Calculated properties

r2SCAN + spin-orbit coupling run on LiNiPaSe3 (P2_1/m, no. 11) finished: r²SCAN energy gap with spin-orbit interaction = 0.27 eV
r2SCAN + spin-orbit coupling run on SbPSe3 (Pnma, no. 62) finished: r²SCAN energy gap with spin-orbit interaction = 0.45 eV